DFT results

Task: estimate the r2SCAN result for the recoil ejection of HfF from the surface of reconstructed clean monoclinic HfO2(001) after O → 2 F replacement at a density of 11.4 per nm² (HfF (bridging ligands included) kicked normal to and out of the surface, 2 Hf-O, 4 Hf-F and 1 F-Hf bonds to the surface, Hf lying 1.22 Å below the top atom, 1.06 nm² lateral cell, 0 K).
Answer: mean Hf–O anchoring bond length, pre-kick 2.03 Å, mean Hf–F anchoring bond length, pre-kick 2.10 Å, length of the F-Hf bond anchoring it to the surface prior to recoil 2.21 Å, intragroup Hf-F bond length before the kick 2.02 Å, initial net Bader charge of the group 2.01 e and Bader partial charge on the recoil hafnium atom before it is kicked 2.73 e